Calculated properties

clean Ge(111)-2×2 with adatoms, reaction AsH2C(CH3)3(g) → AsHC(CH3)3* + H* (dissociative adsorption; AsHC(CH3)3 goes to the Ge rest atom and H to the Ge adatom) at an adatom and the nearest rest atom (bare Ge and bare Ge), 1.66 nm² cell / r2SCAN+rVV10 (remark: not checked against measurements) / reactant adsorption energy (negative if bound) -0.54 eV / reaction energy ΔE, separated reactants → product -1.25 eV
α-cristobalite SiO2(101) with 4.9 single silanols per nm², reaction O-La(iPrCp)2* + O3 → O-La(iPrCp)(iPrCpO3)* (oxidant's insertion; following O-H* + La(iPrCp)3 → O-La(iPrCp)2* + iPrCpH; the grafted La is bonded to two O and two OH of the surface), 1.63 nm² cell / r2SCAN+rVV10 (remark: not checked against measurements; an electron probably moves on adsorption; the reference surface relaxed to a lower form; the surface has already gained unpaired spins) / reactant adsorption energy (negative if bound) -0.91 eV